Simulation summary

Within DFT (r2SCAN), the V_Ti–B complex in Ti2AlN (P63/mmc) (B with 4 Al and 5 Ti neighbors, one Al having left its site to become an antisite on the Ti sublattice) (remark: not checked against measurements) is found to have a binding energy of interstitial B to the vacancy (positive if they attract, without zero-point energy) of 0.25 eV and a binding energy of interstitial B to the vacancy (positive if they attract, with zero-point energy) of 0.28 eV.